r²SCAN+rVV10 shifted to the HSE06 gap run on C20H18N2O8 in P-1 finished: calculated onset energy in excess of the band gap Eg = 0.14 eV, threshold energy for direct absorption of 10 per micrometer = 3.36 eV, optical absorption coefficient for vertical transitions at a wavelength of 589 nm = 0.00 per μm, ideal PCE at 0.5 μm absorber thickness (direct transitions only) = 1.8 %